DFT results

r2SCAN meta-GGA run on Ta4CoP (P4/mcc) finished: average on-site IFC (Ta) = 201 N/m, average on-site IFC (Co) = 225 N/m, average on-site IFC (P) = 188 N/m
r2SCAN meta-GGA run on Zn2GaPN4 (#82) finished: average on-site IFC (Zn) = 167 N/m, average on-site IFC (Ga) = 314 N/m, average on-site IFC (P) = 689 N/m, average on-site IFC (N) = 358 N/m
r2SCAN meta-GGA run on FeRh2Se4 (#12) finished: average on-site IFC (Fe) = 60 N/m, average on-site IFC (Rh) = 200 N/m, average on-site IFC (Se) = 137 N/m
r2SCAN meta-GGA run on BaFe2OS2 (#59) finished: average on-site IFC (Ba) = 83 N/m, average on-site IFC (Fe) = 148 N/m, average on-site IFC (O) = 165 N/m, average on-site IFC (S) = 116 N/m
r2SCAN meta-GGA run on HfNF (#14) finished: average on-site IFC (Hf) = 366 N/m, average on-site IFC (N) = 308 N/m, average on-site IFC (F) = 94 N/m
r2SCAN meta-GGA run on Cu3PS4 (Pmn21) finished: average on-site IFC (Cu) = 70 N/m, average on-site IFC (P) = 283 N/m, average on-site IFC (S) = 165 N/m
r²SCAN+U run on KCo(HCO2)3 (C2/c) finished: average on-site IFC (K) = 43 N/m, average on-site IFC (Co) = 171 N/m, average on-site IFC (H) = 211 N/m, average on-site IFC (C) = 917 N/m, average on-site IFC (O) = 425 N/m
r2SCAN meta-GGA run on Heusler Zr2TiAl finished: average on-site IFC (Zr) = 124 N/m, average on-site IFC (Ti) = 79 N/m, average on-site IFC (Al) = 100 N/m